crystal & space group & system & method & result \\
\hline
B2 RuTi & - & neutral interstitial O atom ($\mathrm{O_{i}}$), 32-atom supercell, Ru-rich conditions & MACE-MPA-0 (machine-learned potential) & formation energy E$_{f}$ -1.16 eV \\
Bi$_{4}$Te$_{2}$Se & #166 & - & PBEsol & compression modulus 41 GPa \\